With DFT (r2SCAN), we obtain for Cs2Sr2W2O9 (P-3m1, trigonal) a calculated minimum vertical gap between the valence and conduction bands of 2.78 eV and a bandgap calculated with spin–orbit coupling (SOC) of 2.71 eV.
With DFT (r2SCAN), we obtain for Ag2SrSiTe4 (I222, orthorhombic) an enthalpy of formation of -0.57 eV per atom.
Calculations on NaZnAs (F-43m) with r²SCAN+rVV10 yield an atomic volume of 20.1 Å³ per atom.
With r²SCAN+rVV10, we obtain for K3La3Sb4 (I-43d, cubic) a mass density of 4.16 g/cm3, a formation energy with respect to competing phases of 465 meV per atom and an atomization energy per atom of 3.33 eV per atom.
Calculations on Ni4Al3Sn (P4/mmm, tetragonal) with DFT (r2SCAN) yield an enthalpy of formation of -0.47 eV per atom.
Calculations on K2MnBH6 (P-3m1, trigonal) with DFT (r2SCAN) yield a mass density of 2.31 g/cm3, a formation energy with respect to competing phases of 223 meV per atom and an atomization energy per atom of 2.64 eV per atom.
With DFT (r2SCAN), we obtain for K3NiSiO5 (C2/m, monoclinic) an atomic volume of 17.8 Å³ per atom.
Calculations on CsBeAuS2 (Cccm) with HSEsol yield a magnetization M of 0.00 Bohr magnetons per atom.
Calculations on BeB2O4 (C2/c, monoclinic) with r²SCAN+rVV10 yield a shear modulus μ of 40 GPa and a modulus of elasticity of 98 GPa.
Calculations on chromic arsenate (I41md, tetragonal) (start: HSE06) with DFT (HSE06) yield a HSE06 band gap before the G0W0 quasiparticle correction of 2.10 eV.
With DFT (PBE), we obtain for YRh3 (Pm-3m, cubic) an atomic volume of 16.5 Å³ per atom.
Calculations on Ag2RhSnSe4 (P2/m, monoclinic) with DFT (r2SCAN) yield an incompressibility of 74 GPa.
Calculations on tungstyl chloride (Pmc21, orthorhombic) with r²SCAN+D4 yield an atomic volume of 23.7 Å³ per atom.
Calculations on Na2SiO3 (Cmc21) with hybrid DFT (HSE06) yield a magnetization M of 0.00 Bohr magnetons per atom.
Calculations on Co4BP (P-6) with DFT (r2SCAN) yield an enthalpy of formation of -0.23 eV per atom.
With r²SCAN+U+rVV10, we obtain for InTiCl3 (C2/c, monoclinic) a largest local moment of 1.48 μ_B and a μ_0M_s of 0.00 T.
Calculations on ScPtBi (F-43m) with r²SCAN+D4 yield an atomic volume of 22.5 Å³ per atom.
With DFT (r2SCAN), we obtain for U3Bi2N2 (I4/mmm, tetragonal) an enthalpy of formation of -1.08 eV per atom.
With DFT (r2SCAN), we obtain for LiVN2 (Cc) a mass density of 3.98 g/cm3 and an atomization energy per atom of 4.94 eV per atom.
With r²SCAN+rVV10, we obtain for Ra2ZnP2 (Ibam, orthorhombic) a mass density of 6.37 g/cm3, a formation energy with respect to competing phases of -47 meV per atom and an atomization energy per atom of 3.41 eV per atom.
With hybrid DFT (HSE06), we obtain for Sr6Lu17AgO32 (Pm, monoclinic) an enthalpy of formation of -3.36 eV per atom.
Calculations on lanthanum orthoborate (R3m, rhombohedral) with DFT (r2SCAN) yield a magnetization M of 0.00 Bohr magnetons per atom.
Calculations on GdB2C2 (P4/mbm, tetragonal) with DFT (r2SCAN) yield a mass density of 6.44 g/cm3, a formation energy with respect to competing phases of -69 meV per atom, an atomization energy per atom of 6.84 eV per atom and an electronic DOS g(E_F) of 0.18 per eV per atom.
With DFT (r2SCAN), we obtain for TmMn6Ga6 (Amm2, orthorhombic) (remark: 4f moments left out) a largest local moment of 3.38 μ_B, a μ_0M_s of 0.00 T, a spin polarization ratio at the Fermi energy (absolute value) of 0.0 % and an energy gain of the FM state over the most stable alternative spin configuration of -113.7 meV per magnetic atom.
Calculations on CsTlSn2Se6 (P1, triclinic) with r²SCAN+rVV10 yield a mass density of 5.41 g/cm3, a formation energy with respect to competing phases of 5 meV per atom and an atomization energy per atom of 3.24 eV per atom.
With DFT (r2SCAN), we obtain for KNa2Mn3As3 (P4/nmm, tetragonal) a magnetization M of 0.00 Bohr magnetons per atom.
Calculations on Rh2CoSn (Fm-3m, cubic) with DFT (r2SCAN) yield an atomic volume of 14.7 Å³ per atom.
Calculations on Cs2AcBr5 (Cmcm, orthorhombic) with r²SCAN+rVV10 yield an atomic volume of 41.7 Å³ per atom.
Calculations on KNa5Bi2 (R3m) with r²SCAN+rVV10 yield a mass density of 4.07 g/cm3, a formation energy with respect to competing phases of 34 meV per atom and an atomization energy per atom of 1.94 eV per atom.
Calculations on potassium hexafluorophosphate (R-3, rhombohedral) with hybrid DFT (HSE06) yield a calculated electronic band gap of 9.70 eV.
With HSE06+D3, we obtain for SrMgI4 (P2/m, monoclinic) an enthalpy of formation of -1.53 eV per atom.
With DFT (PBE), we obtain for UTa5Si3 (Fmmm, orthorhombic) a largest local moment of 1.53 μ_B, a μ_0M_s of 0.14 T, a spin polarization ratio at the Fermi energy (absolute value) of 7 % and an energy gain of the FM state over the most stable alternative spin configuration of 3 meV per magnetic atom.